Calculated properties

ωB97M-V//ωB97X-D3(BJ) gives the gas-phase dissociative electron attachment e⁻ + MeNHNH2 → NHMe⁻ + NH2 (parent molecule: methylhydrazine) (remark: not checked against measurements) a 0 K thermochemical limit for the reaction of 2.32 eV. ωB97M-V/SMD//B3LYP-D4 predicts that the reaction of HF with Sc(OH)2(H2O)–OSc(OH)2(H2O) (model compound for Sc2O3) that cleaves the Sc–O linkage in aqueous solution (3 additional explicit waters, etchant concentration 1 mol/L, via initial coordination of the entering group to the metal) (remark: this method missed its lab check; includes the metal's uptake of water; the metal may hold too few waters; forms with a further bridge, which can be much lower, were left out) has an electronic energy of the post-reactive complex measured from the reactants at infinite separation of -169.8 kJ/mol.